Computed values

When amorphous Hf0.8Er0.2O1.9 on InP is calculated with dielectric-dependent PBE0 (remark: a learned potential made the glass; this method failed its lab check; 4f levels left out), the calculated band-gap energy of the gate insulator is 6.235 eV.
When a-Ti0.6Zn0.4O1.37N0.15 on GaN is calculated with dielectric-dependent PBE0 (remark: a learned potential made the glass), the calculated band-gap energy of the gate insulator is 4.291 eV.
We ran dielectric-dependent PBE0 on a-Si0.6Er0.4O1.8 on single-layer MoS2 (remark: a learned potential made the glass; this method failed its lab check; 4f levels left out) and found that its calculated band-gap energy of the gate insulator is 7.479 eV.
We ran dielectric-dependent PBE0 on a-Ta2O5 on Ge7Sn (remark: a learned potential made the glass; this method failed its lab check) and found that its calculated band-gap energy of the gate insulator is 5.679 eV.
When amorphous Zr0.8Ti0.2O1.22N0.52 on GaN is calculated with dielectric-dependent PBE0 (remark: a learned potential made the glass), the calculated band-gap energy of the gate insulator is 3.780 eV.
We ran dielectric-dependent PBE0 on a-Al0.6Ti0.4O1.7 on GaSb (remark: a learned potential made the glass; this method failed its lab check) and found that its calculated band-gap energy of the gate insulator is 5.853 eV.
When amorphous Zr0.6Y0.4O1.8 on GaN is calculated with dielectric-dependent PBE0 (remark: a learned potential made the glass), the calculated band-gap energy of the gate insulator is 5.689 eV.
We ran dielectric-dependent PBE0 on a-Mg0.9Hf0.1O1.1 on Ge (remark: a learned potential made the glass; this method failed its lab check) and found that its calculated band-gap energy of the gate insulator is 5.854 eV.
When a-AlPrO3 on GaN is calculated with dielectric-dependent PBE0 (remark: a learned potential made the glass; 4f levels left out), the calculated band-gap energy of the gate insulator is 5.971 eV.
When a-Ga0.7In0.3O1.09N0.27 on GaN is calculated with dielectric-dependent PBE0 (remark: a learned potential made the glass), the calculated band-gap energy of the gate insulator is 2.667 eV.
We ran dielectric-dependent PBE0 on amorphous Nb0.6Hf0.4O1.4N0.6 on 4H-SiC (remark: a learned potential made the glass) and found that its calculated band-gap energy of the gate insulator is 3.409 eV.
We ran dielectric-dependent PBE0 on a-Hf0.7Ga0.3O1.35N0.34 on 4H-SiC (remark: a learned potential made the glass) and found that its calculated band-gap energy of the gate insulator is 4.590 eV.
We ran dielectric-dependent PBE0 on amorphous Dy0.9Zr0.1O1.55 on GaN (remark: a learned potential made the glass; 4f levels left out) and found that its calculated band-gap energy of the gate insulator is 5.340 eV.
When a-Ta0.9Al0.1O2.4 on SiGe is calculated with dielectric-dependent PBE0 (remark: a learned potential made the glass; this method failed its lab check), the calculated band-gap energy of the gate insulator is 5.747 eV.
When a-Y0.7Al0.3O1.09N0.27 on GaSb is calculated with dielectric-dependent PBE0 (remark: a learned potential made the glass; this method failed its lab check), the calculated band-gap energy of the gate insulator is 4.461 eV.
We ran dielectric-dependent PBE0 on amorphous Ga0.7P0.3O1.8 on Si (remark: a learned potential made the glass; this method failed its lab check) and found that its calculated band-gap energy of the gate insulator is 6.659 eV.
We ran dielectric-dependent PBE0 on amorphous Nb0.8Hf0.2O2.4 on Ge (remark: a learned potential made the glass; this method failed its lab check) and found that its calculated band-gap energy of the gate insulator is 5.138 eV.
We ran dielectric-dependent PBE0 on a-Ca0.7Si0.3O1.3 on Ga2AsP (remark: a learned potential made the glass; this method failed its lab check) and found that its calculated band-gap energy of the gate insulator is 6.338 eV.
We ran dielectric-dependent PBE0 on a-Ta0.6Sm0.4O2.1 on GaN (remark: a learned potential made the glass; 4f levels left out) and found that its calculated band-gap energy of the gate insulator is 5.773 eV.
When amorphous Si0.9Al0.1O1.67N0.19 on InP is calculated with dielectric-dependent PBE0 (remark: a learned potential made the glass; this method failed its lab check), the calculated band-gap energy of the gate insulator is 8.093 eV.
We ran dielectric-dependent PBE0 on amorphous Nb2Si2O9 on GaN (remark: a learned potential made the glass) and found that its calculated band-gap energy of the gate insulator is 6.693 eV.
We ran dielectric-dependent PBE0 on amorphous Hf0.6B0.4O1.8 on InGaAs2 (remark: a learned potential made the glass; this method failed its lab check) and found that its calculated band-gap energy of the gate insulator is 7.011 eV.
When amorphous Ga0.9Sc0.1O0.91N0.39 on 4H-SiC is calculated with dielectric-dependent PBE0 (remark: a learned potential made the glass), the calculated band-gap energy of the gate insulator is 3.576 eV.
We ran dielectric-dependent PBE0 on a-Y0.8Zr0.2O0.97N0.42 on GaN (remark: a learned potential made the glass) and found that its calculated band-gap energy of the gate insulator is 3.778 eV.
When amorphous Mg0.9La0.1O0.64N0.27 on 4H-SiC is calculated with dielectric-dependent PBE0 (remark: a learned potential made the glass), the calculated band-gap energy of the gate insulator is 3.195 eV.
We ran dielectric-dependent PBE0 on amorphous Mg0.9Ba0.1O1 on monolayer MoS2 (remark: a learned potential made the glass; this method failed its lab check) and found that its calculated band-gap energy of the gate insulator is 5.518 eV.
We ran dielectric-dependent PBE0 on a-Ti0.8In0.2O1.38N0.35 on Si (remark: a learned potential made the glass; this method failed its lab check) and found that its calculated band-gap energy of the gate insulator is 3.535 eV.
We ran dielectric-dependent PBE0 on a-Ho0.7Hf0.3O1.65 on 4H-SiC (remark: a learned potential made the glass; 4f levels left out) and found that its calculated band-gap energy of the gate insulator is 5.807 eV.
We ran dielectric-dependent PBE0 on a-NbO1.82N0.45 on 4H-SiC (remark: a learned potential made the glass) and found that its calculated band-gap energy of the gate insulator is 3.742 eV.
We ran dielectric-dependent PBE0 on a-Ti0.8Mg0.2O1.8 on GaN (remark: a learned potential made the glass) and found that its calculated band-gap energy of the gate insulator is 4.950 eV.
We ran dielectric-dependent PBE0 on a-Hf0.8Al0.2O1.9 on InP (remark: a learned potential made the glass; this method failed its lab check) and found that its calculated band-gap energy of the gate insulator is 6.390 eV.
We ran dielectric-dependent PBE0 on a-YO1.09N0.27 on Si (remark: a learned potential made the glass; this method failed its lab check) and found that its calculated band-gap energy of the gate insulator is 3.799 eV.